With DFT (r2SCAN), we obtain for a Zn atom (bonded to 4 O; 3.15 Å from the defect) at an O vacancy (charge 0; the missing O was bonded to 1 Ga and 2 Zn; nearest metals Zn at 1.6 Å, Zn at 1.6 Å, Ga at 1.6 Å, Zn at 3.2 Å and Zn at 3.4 Å) in amorphous Ga-Zn-O with Ga:Zn = 1:5 (remark: such values missed their lab check; a learned potential made the glass; the sign means little, as η is near 1) a zinc-67 quadrupolar coupling C_Q of -22.0 MHz and an EFG tensor asymmetry of 0.91.
Calculations on a Zn atom (bonded to 4 O; 3.21 Å from the defect) at two interstitial H from a split H2 (charge 0; as one H on metal and a hydroxyl; the metals nearest to either H are Zn at 1.7 Å, Zn at 1.8 Å, Zn at 2.2 Å, In at 2.6 Å and In at 2.8 Å) in amorphous In-Ga-Zn oxide (In:Ga:Zn = 2:1:3) with HSE06 on r²SCAN geometries (remark: such values missed their lab check; a learned potential made the glass) yield a zinc-67 quadrupolar coupling C_Q of 19.4 MHz.
Calculations on a Zn atom (with a share of the trapped electrons; neighbours O at 1.93 and 1.96 Å; nearest metal Zn at 2.51 Å; 1.59 Å from the defect) at an O vacancy with one H 2.7 Å away (charge -1; as H on metal; the missing O was bonded to 4 Zn; the metals nearest to the vacant site are Zn at 1.6 Å, Zn at 1.7 Å, Zn at 1.7 Å, Zn at 2.8 Å and Zn at 3.1 Å) in amorphous In-Zn-O with In:Zn = 1:5 with LAK on r²SCAN geometries (remark: such values missed their lab check; a learned potential made the glass; metals trap two of the electrons, and in HSE06 such forms are almost never as stable as charge +1) yield a zinc-67 quadrupolar coupling C_Q of 45.5 MHz and an EFG tensor asymmetry of 0.15.
Calculations on a Zn atom (bonded to 4 O at 1.93 to 2.09 Å) in amorphous Ga-Zn-O with Ga:Zn = 1:2 (quenched structure 6, no defects) with r²SCAN with semicore states (remark: such values missed their lab check; a learned potential made the glass; the sign means little, as η is near 1) yield a zinc-67 quadrupolar coupling C_Q of 16.1 MHz.
With r²SCAN with semicore states, we obtain for a Zn atom (bonded to 4 O at 1.93 to 2.11 Å) in amorphous Ga-Zn oxide (Ga:Zn = 2:1) (defect-free, quenched sample 3) (remark: such values missed their lab check; a learned potential made the glass) a zinc-67 quadrupolar coupling C_Q of 51.7 MHz.
With LAK on r²SCAN geometries, we obtain for a Zn atom (bonded to 4 O; 3.56 Å from the defect) at an O vacancy (charge 0; the missing O was bonded to 1 In and 2 Zn; nearest metals Zn at 1.7 Å, Zn at 1.8 Å, In at 1.8 Å, In at 3.2 Å and Ga at 3.5 Å) in amorphous InGaZnO_x (In/Ga/Zn molar ratio 3/1/2) (remark: such values missed their lab check; a learned potential made the glass) a zinc-67 quadrupolar coupling C_Q of -31.2 MHz.
Calculations on a Zn atom (bonded to 4 O at 1.92 to 2.16 Å) in amorphous In-Zn-O with In:Zn = 2:1 (quenched structure 3, no defects) with r²SCAN with semicore states (remark: such values missed their lab check; a learned potential made the glass) yield a zinc-67 quadrupolar coupling C_Q of 30.8 MHz.
With LAK on r²SCAN geometries, we obtain for a Zn atom (bonded to 4 O and 1 H; to 4 O without the defect; 1.74 Å from the defect) at an O vacancy holding two H (charge 0; as two H on metals; the missing O was bonded to 3 Ga; nearest metals Ga at 1.8 Å, Ga at 2.1 Å, Ga at 2.2 Å, Ga at 3.1 Å and Zn at 3.4 Å) in amorphous Ga-Zn-O with Ga:Zn = 5:1 (remark: such values missed their lab check; a learned potential made the glass) a zinc-67 quadrupolar coupling C_Q of 18.3 MHz.